DFT results

## GeBiSbTe4 (R3m)
rVV10 results
energy of formation: -0.01 eV per atom

## strontium aluminum titanium oxide (SrAl2TiO6) (R32)
SCAN results
remark: doubtful: it includes the strain energy of another functional's geometry
energy of formation: -3.17 eV per atom

## indium gallium aluminum phosphide (In3Ga2AlP6) (Cm)
LDA results
energy of formation: -0.32 eV per atom

## Lu3InS4 (Pm-3m)
PBE results
energy of formation: -1.43 eV per atom

## stannite copper manganese tin sulfide
PBEsol results
energy of formation: -0.41 eV per atom

## TaZr2P3 (I4/mmm)
PBEsol results
energy of formation: -1.10 eV per atom

## vanadium iron cobalt germanide (VFeCoGe) (F-43m)
PBE results
energy of formation: -0.22 eV per atom

## ordered W0.5Mo1.5Ta0.5Nb0.5 (Cmm2)
LDA results
energy of formation: -0.08 eV per atom

## tantalum vanadium phosphide (TaVP2) (Pmm2)
PET-MAD-S 1.6 (machine-learned potential) results
energy of formation: -0.93 eV per atom

## CuScO2 (copper scandium oxide) (P-6m2)
PBEsol results
energy of formation: -2.10 eV per atom

## In2SeS, sheet
LDA results
energy of formation: -0.50 eV per atom

## CoPt2NiGe4 (Pm)
MACE-MPA-0 (machine-learned potential) results
energy of formation: -0.39 eV per atom